Computed values

Within DFT (r2SCAN), Cu4Cd2TiSnSe4Te4 [Amm2] is found to have a Cu₂CdSnSe₂Te₂–Cu₂CdTiSe₂Te₂ mixing energy (Fmm2 endmembers as reference) of 1.888 meV atom⁻¹.